Calculated properties

crystal, space group, system, theory, remark, result
regular Si atom (as a self-trapping site) near the interface of amorphous SiO2 on amorphous InGaZnO4 (model 2), -, "6.1 Å into the amorphous SiO2 from interface 2, at a site bonded to 4 O, Fermi level at the VBM of amorphous InGaZnO4", r2SCAN meta-GGA, one site in one model; not checked against measurements, formation energy relative to the as-built neutral site at charge 0 0.00 eV
(0001) face of beta-Si₃N₄ carrying 6.0 NH₂ and 6.0 NH groups per square nanometer, -, "etch step (*N)2(*NH)SiBr + H2O(g) → (*N)2(*NH)Si(OH) + HBr(g) (H2O replacing Br), supercell cross-section 1.50 nm²", HSE06-D3(BJ)//r2SCAN+rVV10 with a CCSD(T) cluster correction, not checked against measurements, adsorption energy of the pre-reaction complex (negative if exothermic) -0.47 eV; relative energy of the separated products (separated reactants = 0) 0.08 eV; ΔE (separated reactants → adsorbed products) -0.32 eV
Ru(CO)₅ on the (0001) surface of ruthenium precovered with 3.8 CO species per nm², -, cell cross-section 1.59 nm^2, r2SCAN+rVV10//rev-vdW-DF2, the same calculation in rev-vdW-DF2 missed its lab check on clean surfaces; a ligand is bound by another atom than usual; it may split as it lands; an adsorbed state may be short-lived, weakening of adsorption relative to the clean surface (positive if weaker) 0.38 eV
"hexagonal (wurtzite) ZnO(101̄0), starting from the bare surface, with 2 F in place of O at 0.7 per nm²", -, "recoil ejection of ZnF from the surface, one trajectory at a recoil energy of 8.314 eV, collective outward-normal kick to ZnF including bridging ligands, 2 Zn-O, 1 Zn-F and 1 F-Zn surface bonds, Zn 1.36 Å below the highest atom, 1.34 nm² cell, 0 K", r2SCAN molecular dynamics, -, ZnF displacement along the outward normal at t = 13.54 fs 0.570 angstrom; ZnF displacement along the outward normal at t = 24.92 fs 1.01 angstrom; ZnF displacement along the outward normal at t = 40.88 fs 1.52 angstrom; ZnF displacement along the outward normal at t = 62.09 fs 2.06 angstrom; ZnF displacement along the outward normal at t = 88.87 fs 2.53 angstrom; ZnF displacement along the outward normal at t = 124.86 fs 3.02 angstrom
In-doped Σ13 (510)[001] symmetric tilt grain boundary in bcc Mo, -, one segregated atom for every 0.76 nm² of boundary, RPBE, only its sign in r2SCAN was checked against measurements, "Rice-Wang change in work of separation per solute atom, solute at its most stable site on either fracture surface (negative if embrittling) -1.46 eV"
ferroelectric lithium niobate, -, Pt dopant on a Nb site (Pt_Nb), r2SCAN with HSE06 band edges, "spin-orbit coupling matters here, and is left out; less sure for a partly filled d or f shell; the host's gap is unsure", ε(+2/+1) − Ev 1.41 eV; Ec − ε(+2/+1) 3.62 eV; ε(+1/0) − Ev 1.65 eV; Ec − ε(+1/0) 3.38 eV; ε(0/-1) − Ev 1.90 eV; Ec − ε(0/-1) 3.13 eV
AlN(101̄0) with every surface Al capped by one NH₂ and every surface N by one H, -, "reaction N-H* + ZrCl4 → N-ZrCl3* + HCl (first ligand exchange), slab area 0.93 nm² per cell", rev-vdW-DF2//r2SCAN+rVV10, r2SCAN+rVV10 missed its lab check on barriers; other bonds change too, "E_act, referenced to an intermediate 0.47 eV; energy of the activated complex with the isolated reactants taken as zero -1.33 eV; activation barrier for the reverse reaction, starting from the adsorbed products 0.64 eV; effective activation barrier E_eff (maximum height of any state above any preceding state, desorption included) 1.58 eV"
[WO₂(C₂H₃O₂)(OH)(H₂O)₂] in aqueous solution, -, "distorted octahedral, singlet, ligand bound by 1 carboxyl O; ligand, in any protonation state: acetate", ωB97M-V/SMD//B3LYP-D4 with no outer waters, -, WBI of the W–O bond to the ligand's carboxyl group 0.53; WBI for the terminal W–oxo bond 1.69; Wiberg index W_W–OH 0.82; smallest W–O(water) Wiberg bond index (WBI) 0.21; max. WBI(W–OH2) 0.25
hydroxylated (101) face of α-cristobalite SiO₂ with 4.9 OH nm⁻² present as single silanols, -, "band of the Ge-O stretch of OH bonded to Ge (one mode per cell) at the reacting site before the step Ge-O-H* + HfCl4 → Ge-O-HfCl3* + HCl (earlier: GeCl4 binds at O-H and loses Cl as HCl, then H2O replaces the grafted group's Cl with OH, releasing HCl (three times)), supercell cross-section 1.6 nm²", r2SCAN+rVV10, such values missed their lab check in r2SCAN+rVV10, ν̃_harm 732 cm⁻¹; ω_harm (D in place of H) 720 cm⁻¹
diamond cubic Si, Fd-3m, "Au on Si's site next to interstitial C, net spin 0 μB at charge -1 and 1 μB at charge -2", DD-r2SCAN, the same atoms are lower as another defect; the spin is unsure; may be a broken-symmetry spin state, ΔQ (-1/-2) 1.31 amu^½ Å; largest atomic displacement between the -1 and -2 charge states 0.08 angstrom
neutral Re atom interacting with a neutral Os atom in vacuum, -, "lowest electronic state found, relative to the separated-atom limit", scalar-relativistic MP2, "not checked against measurements; lacks spin-orbit coupling, which matters here; less sure, as one determinant describes the pair poorly", interaction potential at an internuclear distance of 2 Å -3.717 eV
N dangling bond (backed by two Si) near the interface of Si₃N₄ on the polar faces of GaN, -, "2.7 Å into the amorphous Si3N4 from interface 1, the Ga face, (0001), of GaN against Si3N4, total charge 0, reaction: N-H + H′2 → N-H′ + HH′", HISS, "one path at one site in one model; only one step of a longer route, starting from an intermediate; not checked against measurements", "reaction energy, ΔE 0.00 eV"